Calculated properties

HISS predicts that ordered Ba0.5Ca0.5S(11-20) (No. 194) (6.2 Å thick layer) has an ionization potential of 4.62 eV.
HSE06 hybrid DFT gives the neutral selenium vacancy (VSe) (site 5 of 5) in ordered MoS0.25Se1.25Te0.5 (No. 1) (supercell of 24 atoms) a theoretical widest gap in the density of states around EF of 0.246 eV and a theoretical energy of the lowest unoccupied state relative to the highest occupied state of 0.246 eV.